First-principles data

Calculations on triclinic C16H10HgN4O2 [P-1, No. 2] with r²SCAN+D3(BJ) yield an electron effective mass m* of 1.05 m_0. Calculations on tetragonal ZrPd5Ga [P4/mmm, No. 123] with MACE-MPA-0 (machine-learned potential) yield an elastic modulus C44 of 60.61 GPa, a ν (Hill average) of 0.334, a longitudinal acoustic velocity (polycrystalline average) of 4.709 km/s, a polycrystalline shear wave velocity of 2.352 km/s and a Debye temperature from elastic constants of 308.0 K.